Simulation summary

We ran r2SCAN on interstitial Fe (Fe_{i}) in cubic magnesium zinc selenide (MgZn7Se8) (space group F-43m) (alloy with an ordered atomic arrangement) and found that its minimum Fe–Se interatomic distance in charge state +3 is 2.41 Å, its minimum Fe–Se interatomic distance in charge state +2 is 2.44 Å, its minimum Fe–Se interatomic distance in charge state +1 is 2.39 Å and its minimum Fe–Se interatomic distance in charge state 0 is 2.39 Å.